Calculations on ZnAl2Se3S in Cm with DFT (PBEsol) yield a relative permittivity εr (electronic contribution, averaged over directions) of 6.344 and an orientationally averaged refractive index in the long-wavelength limit of 2.519.
With HLE16, we obtain for MgHe2TiF6 in No. 225 a relative permittivity εr (electronic contribution, averaged over directions) of 2.074, an orientationally averaged refractive index in the long-wavelength limit of 1.440 and a ne − no of 0.000.
With DFT (r2SCAN), we obtain for lanthanum fluorosulfide in No. 187 a relative permittivity εr (electronic contribution, averaged over directions) of 5.237, an orientationally averaged refractive index in the long-wavelength limit of 2.288 and a ne − no of 0.062. Experimentally, LaSF (P4/nmm) has a refractive index of 2.06 (at 589 nm, middle principal value).
With r2SCAN+D4, we obtain for KLi2PS4 in I-42m a relative permittivity εr (electronic contribution, averaged over directions) of 3.838, an orientationally averaged refractive index in the long-wavelength limit of 1.959 and a ne − no of 0.003.
Calculations on Au2BaSiSe4 in No. 23 with DFT (PBEsol) (remark: doubtful) yield a relative permittivity εr (electronic contribution, averaged over directions) of 8.334, an orientation-averaged phonon thermal conductivity at 300 K of 0.731 W/m·K, an orientation-averaged phonon thermal conductivity at 300 K for isotopically pure material of 0.735 W/m·K and an orientationally averaged refractive index in the long-wavelength limit of 2.887.
Calculations on cadmium sulfide in No. 186 (pressurized to 3 GPa) with DFT (PBEsol) (remark: doubtful) yield a relative permittivity εr (electronic contribution, averaged over directions) of 6.346 and an orientationally averaged refractive index in the long-wavelength limit of 2.519. In experiments on CdS (greenockite, P63mc) at ambient pressure, the refractive index is 2.506 (at 589 nm). In experiments on CdS (hexagonal, P63mc) at ambient pressure, the electronic permittivity is 5.3 (298 K).
With AK13, we obtain for Ta2SrK2O7 in No. 139 (pressurized to 9 GPa) a relative permittivity εr (electronic contribution, averaged over directions) of 3.760, an orientationally averaged refractive index in the long-wavelength limit of 1.939 and a ne − no of -0.100.
Calculations on TiSrBaSe4 in No. 11 with DFT (PBEsol) yield a relative permittivity εr (electronic contribution, averaged over directions) of 6.540 and an orientationally averaged refractive index in the long-wavelength limit of 2.557.
Calculations on Au2WS4 in I-42m with SG4 (remark: doubtful) yield a relative permittivity εr (electronic contribution, averaged over directions) of 7.840 and an orientationally averaged refractive index in the long-wavelength limit of 2.800.
With r2SCAN+D3(BJ), we obtain for AsNO in No. 145 (fixed PNO cell) a relative permittivity εr (electronic contribution, averaged over directions) of 4.332, an orientationally averaged refractive index in the long-wavelength limit of 2.081 and a ne − no of 0.038.
Calculations on Zn3CdMg2Te6 in No. 156 with DFT (PBEsol) (remark: doubtful) yield a relative permittivity εr (electronic contribution, averaged over directions) of 7.638 and an orientationally averaged refractive index in the long-wavelength limit of 2.764.
With DFT (PBEsol), we obtain for ordered Rb0.5K0.5ZnP in No. 164 (remark: doubtful) a relative permittivity εr (electronic contribution, averaged over directions) of 8.260 and an orientationally averaged refractive index in the long-wavelength limit of 2.874.
Calculations on AsP3 in R3 with DFT (PBEsol) (remark: doubtful) yield a relative permittivity εr (electronic contribution, averaged over directions) of 22.36 and an orientationally averaged refractive index in the long-wavelength limit of 4.729.
Calculations on CdLiP in No. 166 with DFT (PBEsol) (remark: doubtful) yield a relative permittivity εr (electronic contribution, averaged over directions) of 10.52 and an orientationally averaged refractive index in the long-wavelength limit of 3.244.
With DFT (PBEsol), we obtain for Cs2TeI4Cl2 in No. 139 a relative permittivity εr (electronic contribution, averaged over directions) of 4.986 and an orientationally averaged refractive index in the long-wavelength limit of 2.233.
Calculations on Mg2TeO5 in No. 63 with DFT (r2SCAN) yield a relative permittivity εr (electronic contribution, averaged over directions) of 3.139 and an orientationally averaged refractive index in the long-wavelength limit of 1.772.
Calculations on Na2LiH3I2ClBr3 in P1 with DFT (PBEsol) yield a relative permittivity εr (electronic contribution, averaged over directions) of 3.020 and an orientationally averaged refractive index in the long-wavelength limit of 1.738.
With r2SCAN+D3(BJ)-ATM, we obtain for SbPO5 in P4/nmm a relative permittivity εr (electronic contribution, averaged over directions) of 3.305, an orientationally averaged refractive index in the long-wavelength limit of 1.818 and a ne − no of -0.011.
Calculations on ordered Mg0.2Zn0.8S0.4Se0.6 in No. 160 with r2SCAN+D4 yield a relative permittivity εr (electronic contribution, averaged over directions) of 5.589, an orientationally averaged refractive index in the long-wavelength limit of 2.364 and a ne − no of -0.049.
Calculations on BeMgGe2As4 in No. 82 (fixed MgBeGe2P4 cell) with DFT (r2SCAN) (remark: doubtful) yield a relative permittivity εr (electronic contribution, averaged over directions) of 10.37 and an orientationally averaged refractive index in the long-wavelength limit of 3.220.
Calculations on ordered K0.5Rb0.5MgAs in No. 99 with DFT (PBEsol) (remark: doubtful) yield a relative permittivity εr (electronic contribution, averaged over directions) of 6.997, an orientation-averaged phonon thermal conductivity at 300 K of 2.752 W/m·K, a phonon thermal conductivity κph in the plane normal to c at 300 K of 3.659 W/m·K, a phonon thermal conductivity along the c-axis at 300 K of 0.938 W/m·K, an orientation-averaged phonon thermal conductivity at 300 K for isotopically pure material of 2.802 W/m·K and an orientationally averaged refractive index in the long-wavelength limit of 2.645.
With r2SCAN+D3(BJ)-ATM, we obtain for Rb3Cs3H3BrCl2 in No. 8 a relative permittivity εr (electronic contribution, averaged over directions) of 2.542 and an orientationally averaged refractive index in the long-wavelength limit of 1.594.
Calculations on CdNaP in No. 129 with AK13 yield a relative permittivity εr (electronic contribution, averaged over directions) of 6.321, an orientationally averaged refractive index in the long-wavelength limit of 2.514 and a ne − no of -0.526.
Calculations on ordered Mg0.4Zn0.2Cd0.4S0.4Te0.6 in No. 8 with DFT (r2SCAN) yield a relative permittivity εr (electronic contribution, averaged over directions) of 5.902 and an orientationally averaged refractive index in the long-wavelength limit of 2.429.